wurtzite AlN in P63mc, S on N's site next to Si on Al's site, charge +1, Cs symmetry, atom: the defect's Si, with 3 N and 1 S as neighbours by RPBE at r2SCAN's lattice => highest local vibrational mode (LVM) frequency with only this atom allowed to move 548 1/cm